First-principles data

When the second transition state in the aqueous cleavage of the B-O bond of B(OH)2-OB(OH)2 (a cluster model of B2O3) by water (helped by H3PO4) (3 further explicit waters, etchant at 1 mol/L, associative path; at this point: B-O breaks and 2 H transfers) is calculated with ωB97M-V/SMD//B3LYP-D4, the WBI(B–O_leaving) is 0.57, the intrinsic atomic orbital partial charge on the central boron atom is 0.91 e and the IAO atomic charge on the departing O atom is -0.69 e.
We ran HSE06-D3(BJ)//r2SCAN+rVV10 on the reaction Ru(EtCp)* + H2 → RuH* + EtCpH on a-HfO₂ (6.7 OH/nm²) after the reaction O-H* + Ru(EtCp)2 → O-Ru(EtCp)* + EtCpH (1.19 nm² cell) (remark: not checked against measurements; from a constrained structure, not a true saddle; one patch of a glass that a learned potential made) and found that its apparent activation energy relative to the separated reactants is 0.97 eV.
When aqueous-phase HF₂⁻-induced scission of the silicon–nitrogen bond in SiH₃-NHSiH₃ (a cluster representing hydrogen-rich nitride or polysilazane) (3 further explicit waters, etchant at 1 mol/L, an alternative to the lowest path found, associative path) is calculated with ωB97M-V/SMD//B3LYP-D4 (remark: this method missed its lab check; rough, as a constrained structure stands in for a saddle; ωB97M-V's Si-N barriers are far below those from measured etch rates), the Gibbs free energy barrier at 25 °C (largest rise from the reactants or any preceding minimum) is 52.7 kJ mol⁻¹.
We ran HSE06 ΔSCF on r2SCAN+rVV10 geometries on a C atom (bonded to 3 H and C; one of 5 alike) of intact adsorbed Ta(OEt)5 on α-cristobalite SiO₂ (101) with silanol number αOH = 4.9 nm⁻² (single silanols) (coverage 0.61 per nm²) (remark: not checked against measurements) and found that its core-level C 1s binding-energy shift (relative to C bonded to 3 H and C in gaseous Ta(OEt)5) is -0.33 eV.
When the (1 3 2) ScAl₃ surface (L12 structure, unreconstructed, vicinal to (111), lowest-energy edge termination in PBEsol at midway chemical potentials, whose least coordinated atom is Sc with 6 neighbours, with 0.33 more Sc atoms per period than the crystal and its terraces would have) is calculated with LDA on rescaled PBEsol geometries (remark: not checked against measurements), the work function φ is 3.70 eV.
We ran RPBE-D3//r2SCAN+rVV10 on CH₂ adsorbed at the bare (1̄11) face of monoclinic ZrO₂ (coverage 0.75 per nm², intact) (remark: not checked against measurements) and found that its adsorption energy E_ads (negative = exothermic) is -2.92 eV.
When CuH [#186] is calculated with rev-vdW-DF2 (remark: on a k-mesh that can miss the band edges), the computed band gap is 0.58 eV.
When the aqueous cleavage of the B-O bond of B(OH)2-OSi(OH)3 (a cluster model of borosilicate glass) by HF with acetic acid (3 further explicit waters, etchant at 1 mol/L, its parts already together, associative path) is calculated with ωB97M-V/SMD//B3LYP-D4 (remark: this method missed its lab check; in ωB97M-V/SMD it lies below a neighboring minimum, so is no barrier from that side), the relative free energy of the second transition structure (H transfer) at 25 °C, with the sum of the isolated reactants set to zero is 20.7 kJ mol⁻¹.